Calculated properties

Calculations on Pd$_{5}$Ni$_{2}$ in I4/mmm with MEAM (force field) yield a volume of 14 Å³/atom. Calculations on Sn-site Si (site 3 of 3) in Sn$_{3}$Ge$_{4}$ in P$\bar{1}$ (1 in 12) with DFT-PBEsol yield a density of states within about 0.4 eV of the Fermi level of 0.085 states/eV per atom. Calculations on a neutral Zn interstitial in Zr$_{8}$ZnN$_{4}$ in P$\bar{1}$ (26-atom cell, from the pure elements) with MS-B86bl (remark: doubtful: it includes the strain energy of another functional's geometry) yield a formation energy of 1.3 eV. Calculations on a neutral Zr-on-Ti antisite defect in ZrTiSi in P4/nmm (24-atom cell) with MGGAC yield a density of states within about 0.4 eV of the Fermi level of 0.726 states/eV per atom. Calculations on Fe$_{3}$PbGe$_{2}$ in P6/mmm with PET-OMat-S (machine-learned potential) yield a volume of 16 Å³/atom. With PET-MAD-S 1.6 (machine-learned potential), we obtain for a (001)-oriented TlO$_{4}$Br surface in Pnma (7.6 Å film) a surface energy of 0.1 J/m2. With DFT-HSE06, we obtain for a (110) slab of BaCd (about 9 Å thick, with Y for the outermost Ba) a calculated band gap of 0.0 eV. Calculations on CaLaPdCu in Pm with DFT-r2SCAN yield a lattice constant a of 4.049 Å, a lattice constant b of 4.405 Å, a lattice constant c of 5.857 Å, a density of 5.910 g/cm³, a mean distance to the nearest neighbour of 2.888 Å and a mean distance from Cu to its 9 nearest neighbours of 3.008 Å. Calculations on Ag3RhPt5 in Fmm2 with DFT-PBEsol yield a longitudinal speed of sound in a polycrystal of 4.262 km/s, a transverse speed of sound in a polycrystal of 2.001 km/s and an elastic Debye temperature of 270.0 K. With DFT-r2SCAN, we obtain for a neutral Nb vacancy in TaNb3C4 in Pm-3m (32-atom cell, from the pure elements) (remark: doubtful) a formation energy of 4.5 eV. Calculations on orthorhombic barium vanadium sulfide with MACE-MPA-0 (machine-learned potential) yield a formation energy of -1.4 eV/atom. Calculations on SrS$_{2}$O in Aea2 with LAK (remark: doubtful: the cell and its end members may not have kept one structure) yield an energy of mixing from SrS3 and SrO3 in the Aea2 structure of 95.47 meV/atom. With DFT-r2SCAN, we obtain for a (110)-oriented W$_{3}$MoCr$_{2}$ surface in P4/mmm (4.3 Å film) a surface energy of 3.2 J/m2. With DFT-r2SCAN, we obtain for ZrTi$_{6}$Ge$_{4}$ in R$\bar{3}$m a formation energy of -0.7 eV/atom. Calculations on Ta-site Hf (next to 4 Mo and 4 W) in Ta$_{4}$W$_{3}$Mo in Pmmm (1 in 16) with DFT-r2SCAN yield a lattice constant a of 3.234 Å, a lattice constant b of 4.569 Å, a lattice constant c of 9.121 Å, a mean distance from the doped site to its 8 nearest neighbours of 2.831 Å and a change in volume per atom of 0.525 %. With DFT-PBEsol, we obtain for Mo-site Al in a sheet of molybdenum ditelluride (1 in 12) (remark: doubtful) a work function of 4.7 eV. Calculations on a neutral vacancy on the vanadium sublattice in V$_{6}$MnIn in Pm$\bar{3}$ (32-atom cell) with DFT-PBEsol yield a density of states within about 0.4 eV of the Fermi level of 1.084 states/eV per atom. With r²SCAN+SOC, we obtain for K-site Rb (14-fold site) in K$_{3}$Sb$_{2}$ in C2/c (1 in 18) a density of states within about 0.4 eV of the Fermi level of 0.652 states/eV per atom. Calculations on Zr-site Ta in ZrPd$_{2}$Cu in Pmmn (1 in 8) with MACE-MPA-0 (machine-learned potential) yield a substitution energy of 1.1 eV. Calculations on scandium monotelluride in P6$_{3}$/mmc with DFT (LDA) yield a density of states within about 0.4 eV of the Fermi level of 0.591 states/eV per atom. Calculations on a neutral Al vacancy in Ti3AlO in Cmcm (30-atom cell) with DFT-PBEsol (remark: doubtful: the average over energy may be far from the value at the Fermi level itself, and can even change the other way) yield a density of states within about 0.4 eV of the Fermi level of 0.682 states/eV per atom. With MACE-MPA-0 (machine-learned potential), we obtain for CaYPTe in R3m an elastic constant C44 of 40.80 GPa, a Poisson's ratio (Hill average) of 0.217, a longitudinal speed of sound in a polycrystal of 4.816 km/s, a transverse speed of sound in a polycrystal of 2.895 km/s and an elastic Debye temperature of 316.2 K. Calculations on a neutral vacancy on the Si sublattice (site 4 of 4) in Sn$_{2}$Si$_{4}$C$_{3}$Ge$_{3}$ in P1 (24-atom cell, from the pure elements) with DFT-PBEsol (remark: doubtful: a reported test of magnetic order or of stability may not show what is said of it) yield a formation energy of -0.3 eV. Calculations on La-site Sr in lanthanum yttrium oxide in P$\bar{6}$m2 (1 in 6) with PET-MAD-S 1.6 (machine-learned potential) yield a substitution energy of 2.6 eV.